At the DD-PBE0 on HSE06 geometries level, B on Al's site next to interstitial N in wurtzite AlN (P63mc) (charge +1, spin 1, about Cs symmetry, nucleus: Al with 4 N at 1.84 to 2.02 Å, 2.02 Å from the atom with the most spin) (remark: the ground state is unsure) shows a quadrupole coupling constant C_Q(²⁷Al) of 19.0 MHz and a ∫(ρ↑ − ρ↓) dV over the atom's Voronoi cell of 0.021 electrons.

According to DD-PBE0 on HSE06 geometries, Hf on Al's site next to interstitial O in α-Al2O3 (R-3c) (charge 0, spin 1/2, about C1 symmetry, nucleus: Al with 7 O at 1.88 to 2.12 Å, 1.98 Å from the atom with the most spin) (remark: this charge is never the stable one; the sign means little, as η is near 1) has a quadrupole coupling constant C_Q(²⁷Al) of -2.34 MHz.